First-principles data

Calculations on YGe2 (P6/mmm) with DFT (PBEsol) yield a DOS within ~0.4 eV of E_F of 0.458 states/eV per atom. Calculations on PtWSe4 (R-3m) (superlattice, 1/1 stacking) with r2SCAN+rVV10 yield a cell volume per atom of 22.1 Å³ per atom. Calculations on Co3Pt (I4/mmm) with DFT (PBEsol) yield an E_form of -0.04 eV atom⁻¹. With PBEsol+SOC, we obtain for VCrPt2 (P4/mmm) (superlattice, 1/1 stacking) a net magnetization of 0.15 Bohr magnetons per atom. Calculations on Ti2Al2N (R-3m) with DFT-LDA (remark: doubtful: it includes the strain energy of another functional's geometry) yield an E_form of -1.16 eV atom⁻¹. With LAK, we obtain for TiRh4Zn2Al (P4/mmm) a DOS within ~0.4 eV of E_F of 0.219 states/eV per atom. With DFT (PBEsol), we obtain for Co2PtPdCuSi (Pmm2) (3 + 3 superlattice) an E_form of 0.04 eV atom⁻¹. Calculations on GaAlSeS (P3m1) with SevenNet-0+D3(BJ) (machine-learned potential) yield a cell volume per atom of 23.2 Å³ per atom. With HSE12s, we obtain for Sc4AuAg2Cd (R-3m) a DOS within ~0.4 eV of E_F of 0.570 states/eV per atom. With DFT (PBEsol), we obtain for Mn2Cu5Ni5 (Pmm2) (1 + 1 superlattice) (remark: not the ground state) a cell volume per atom of 11.1 Å³ per atom. Calculations on D022 niobium trialuminide with r2SCAN meta-GGA yield a cell volume per atom of 15.7 Å³ per atom. With HSE06 hybrid DFT, we obtain for CsKCAs2 (C2/m) (superlattice, 4/4 stacking) an E_form of -0.01 eV atom⁻¹.